Computed values

Al2 Co6 In1 Zr3 (Immm, orthorhombic) by PET-OMat-S (machine-learned potential) => transverse speed of sound in a polycrystal 3.186 km/s, elastic Debye temperature 433.9 K